Formula	Functional	Remark	Result	observed
P21/c NdS2(010) on P4/nmm NdSF(001), fit 2	r2SCAN+rVV10 with HSE06 band edges	4f levels left out	valence-band edge of NdS₂ above that of NdSF 1.48 eV; conduction-band edge of NdS₂ above that of NdSF 0.439 eV	-
CdAs₂O₆(101̄1) (P3̄1m)/K₂Se(110) (Fm3̄m) interface	r2SCAN+rVV10 with HSE06 band edges	-	valence-band edge of CdAs₂O₆ above that of K₂Se -2.32 eV; conduction-band edge of CdAs₂O₆ above that of K₂Se -1.06 eV	-
Cu₃VSe₄(110) (P4̄3m)/WS₂(0001) (P6₃/mmc) interface	r2SCAN+rVV10 with HSE06 band edges	-	valence-band edge of Cu₃VSe₄ above that of WS₂ 0.772 eV; conduction-band edge of Cu₃VSe₄ above that of WS₂ 0.965 eV	-
BN(110) (F4̄3m)/ZrCoBi(110) (F4̄3m) interface	r2SCAN+rVV10 with HSE06 band edges	-	valence-band edge of BN above that of ZrCoBi -1.67 eV; conduction-band edge of BN above that of ZrCoBi 2.82 eV	-
AuBr(001) (P4₂/ncm)/SrIn₂P₂(0001) (P6₃/mmc) interface	r2SCAN+rVV10 with HSE06 band edges	-	valence-band edge of AuBr above that of SrIn₂P₂ -1.17 eV; conduction-band edge of AuBr above that of SrIn₂P₂ 0.336 eV	-
WSe₂(0001) (P6₃/mmc)/MgPSe₃(0001) (R3̄) interface	r2SCAN+rVV10 with HSE06 band edges	-	valence-band edge of WSe₂ above that of MgPSe₃ 1.66 eV; conduction-band edge of WSe₂ above that of MgPSe₃ 0.0701 eV	-
InBO₃(101̄1) (R3̄c)/Al₂O₃(011̄2) (R3̄c) interface	r2SCAN+rVV10 with HSE06 band edges	-	valence-band edge of InBO₃ above that of Al₂O₃ 0.163 eV; conduction-band edge of InBO₃ above that of Al₂O₃ -3.27 eV	-
BiOCl(001) (P4/nmm)/BiOBr(001) (P4/nmm) interface	r2SCAN+rVV10 with HSE06 band edges	-	valence-band edge of BiOCl above that of BiOBr -0.311 eV; conduction-band edge of BiOCl above that of BiOBr 0.257 eV	-
BeSe(110) (F4̄3m)/B(011̄2) (R3̄m) interface	r2SCAN+rVV10 with HSE06 band edges	-	valence-band edge of BeSe above that of B -1.40 eV; conduction-band edge of BeSe above that of B -0.116 eV	-
AlP(110) (F4̄3m)/Si(110) (Fd3̄m) interface, coincidence cell 2	r2SCAN+rVV10 with HSE06 band edges	-	valence-band edge of AlP above that of Si -1.09 eV; conduction-band edge of AlP above that of Si 0.0586 eV	the interface of AlP with Si: valence band offset 1.35 eV (Si's edge is the higher)
Fm-3m Mg2Ge(110) on P42/mnm TiO2(110)	r2SCAN+rVV10 with HSE06 band edges	-	valence-band edge of Mg₂Ge above that of TiO₂ 3.18 eV; conduction-band edge of Mg₂Ge above that of TiO₂ 0.232 eV	-
CdSnP₂(110) (I4̄2d)/RbNdSe₂(101̄1) (R3̄m) interface	r2SCAN+rVV10 with HSE06 band edges	4f levels left out	valence-band edge of CdSnP₂ above that of RbNdSe₂ 0.891 eV; conduction-band edge of CdSnP₂ above that of RbNdSe₂ -0.419 eV	-